Computed values

Within r2SCAN molecular dynamics, the recoil ejection of H2O from the surface of rearranged form of amorphous SiO2 with OH, then modified (added HF: 4.1 per nm²) (kick along the outward normal to the group H2O as a whole, which has no covalent bonds to the surface and whose H is outermost, 1.45 nm² cell at 0 K) (remark: not checked against measurements; may be off, as the trajectory didn't conserve energy well; a learned potential made the glass; the threshold for a recoil of one of its atoms alone could be quite different) is found to have a recoil energy threshold of 1.04 eV and a ratio of threshold recoil energy to frozen-atom removal energy of 1.29.

The recoil ejection of HfBr from the surface of hydroxylated monoclinic HfO2(001), with 7.6 bridging OH per nm², then modified (OH replaced by Br: 5.7 per nm²) (kick along the outward normal to the group HfBr as a whole with ligands that it shared with its neighbours, which has 4 Hf-O, 1 Hf-Br and 1 Br-Hf bonds to the surface and whose Hf lies 2.67 Å below the highest atom, 1.06 nm² cell at 0 K) was studied in r2SCAN molecular dynamics (remark: not checked against measurements; may be off, as the trajectory didn't conserve energy well; it passes close to another atom; the threshold for a recoil of one of its atoms alone could be quite different), where its recoil ejection threshold for Hf leaving as HfBr2O equals 15.6 eV.

Within r2SCAN molecular dynamics, the recoil ejection of O from the surface of O/Al(111) at a coverage of 21.8 atoms/nm² (kick along the outward normal to the O atom, which has 3 O-Al bonds to the surface and is outermost, 0.83 nm² cell at 0 K) (remark: this method missed its lab check on differences between elements' cohesive energies) is found to have a recoil energy threshold of 11.8 eV and a ratio of threshold recoil energy to frozen-atom removal energy of 1.23.

Within r2SCAN molecular dynamics, the recoil ejection of TiO2 from the surface of TiN(100) in which 2.8 N per nm² have been replaced by O, from an initially bare slab (kick along the outward normal to the group TiO2 as a whole with ligands that it shared with its neighbours, which has 3 Ti-N and 8 O-Ti bonds to the surface and whose Ti lies 0.22 Å below the highest atom, 0.71 nm² cell at 0 K) (remark: not checked against measurements; the threshold for a recoil of one of its atoms alone could be quite different) is found to have a recoil energy threshold of 15.9 eV and a ratio of threshold recoil energy to frozen-atom removal energy of 0.97.

The recoil ejection of OH from the surface of hydroxylated wurtzite ZnO(0001), with 5.6 bridging OH per nm² (kick along the outward normal to the group OH as a whole, which has 3 O-Zn bonds to the surface and whose O lies 0.96 Å below the highest atom, 1.08 nm² cell at 0 K) was studied in r2SCAN molecular dynamics (remark: not checked against measurements; not converged with the k-mesh; the threshold for a recoil of one of its atoms alone could be quite different), where its recoil energy threshold equals 4.30 eV and its ratio of threshold recoil energy to frozen-atom removal energy equals 1.00.

The recoil ejection of MoN from the surface of initially bare Mo(100), then modified (added N: 1.3 per nm²) (kick along the outward normal to the group MoN as a whole with ligands that it shared with its neighbours, which has 9 Mo-Mo and 4 N-Mo bonds to the surface and whose Mo lies 0.60 Å below the highest atom, 0.79 nm² cell at 0 K) was studied in r2SCAN molecular dynamics (remark: this method missed its lab check on differences between elements' cohesive energies; r2SCAN probably overstates the slab's magnetism; the threshold for a recoil of one of its atoms alone could be quite different), where its threshold recoil energy (at which the Mo leaves as Mo) equals 7.84 eV.

Within r2SCAN molecular dynamics, the recoil ejection of H from the surface of Si0.5Ge0.5(100), with OH on each dimer's Si and H on its Ge, on alternate sides of the row (kick along the outward normal to the H atom, which has 1 H-Ge bond to the surface and lies 0.64 Å below the highest atom, 1.22 nm² cell at 0 K) (remark: not checked against measurements) is found to have a recoil energy threshold of 3.23 eV and a ratio of threshold recoil energy to frozen-atom removal energy of 1.02.